First-principles data

With RPBE, we obtain for the (130) CaIrO3 surface (space group No. 63) a RPBE ΔE_ads(*H) of -0.72 eV, a *CH3 adsorption energy ΔE from RPBE of 0.27 eV and a relative adsorption energy Ead(H) − Ead(CH3) at the RPBE level of -0.99 eV.